reaction Ru(dmbd)(CO)3* → Ru(dmbd)(CO)2* + CO* on Ru(0001) precovered with 7.5 H per nm², 1.59 nm² cell, dmbd: 2,3-dimethylbutadiene by harmonic transition-state theory on RPBE//rev-vdW-DF2 (remark: a ligand is bound by another atom than usual; may be too fast, as any rise to the separated fragments isn't counted) => log10 kf(200 °C) in s⁻¹ 13.0, log10 kf(300 °C) in s⁻¹ 13.1, log10 kf(400 °C) in s⁻¹ 13.1
elementary step CH3NH* → CH2NH* + H* at the Al/Co-terminated (110) surface of CoAl by harmonic transition-state theory on r²SCAN+rVV10//rev-vdW-DF2 (remark: the same calculation in rev-vdW-DF2 missed its lab check on barriers; the slab's lower magnetic state isn't used) => log10 kf(200 °C) in s⁻¹ 9.7, log10 kf(300 °C) in s⁻¹ 10.2, log10 kf(400 °C) in s⁻¹ 10.6, log10(k_rev/s⁻¹) at 300 °C, per site at unit coverages 1.9
the reaction Rh(cod)(Cp)* → Rh(cyclo[CCHCHCHCH])(cod)* + H* on Rh(111), cod: 1,5-cyclooctadiene by harmonic transition-state theory on RPBE//rev-vdW-DF2 (remark: the reactant is unbound in this method, so this means little) => log10 kf(200 °C) in s⁻¹ 7.2, log10 kf(300 °C) in s⁻¹ 8.2, log10 kf(400 °C) in s⁻¹ 8.9
the reaction NH* + O* → OH* + N* on Ir(211) by harmonic transition-state theory on r²SCAN+rVV10//rev-vdW-DF2 (remark: the same calculation in rev-vdW-DF2 missed its lab check on barriers) => base-10 logarithm of the per-site forward rate constant in s⁻¹ at 200 °C and unit coverages 2.3, base-10 logarithm of the per-site forward rate constant in s⁻¹ at 300 °C and unit coverages 4.0, base-10 logarithm of the per-site forward rate constant in s⁻¹ at 400 °C and unit coverages 5.3, log10(k_rev/s⁻¹) at 300 °C, per site at unit coverages 4.8
SiF3* dissociation to SiF2* + F* at the (321) surface of molybdenum by harmonic transition-state theory on optB88-vdW//rev-vdW-DF2 (remark: the same calculation in rev-vdW-DF2 missed its lab check on barriers) => log10 kf(200 °C) in s⁻¹ 10.9, log10 kf(300 °C) in s⁻¹ 11.3, log10 kf(400 °C) in s⁻¹ 11.6, log10(k_rev/s⁻¹) at 300 °C, per site at unit coverages 5.4
reaction Ti(N(CH3)2)(Cp)* → Ti(N(CH3)2)* + (Cp)* on Si-terminated TiSi(210) (axes b < c < a) by harmonic transition-state theory on optB88-vdW//rev-vdW-DF2 (remark: the same calculation in rev-vdW-DF2 missed its lab check on barriers) => log10 kf(200 °C) in s⁻¹ -8.6, log10 kf(300 °C) in s⁻¹ -4.7, log10 kf(400 °C) in s⁻¹ -2.0, log10(k_rev/s⁻¹) at 300 °C, per site at unit coverages 6.5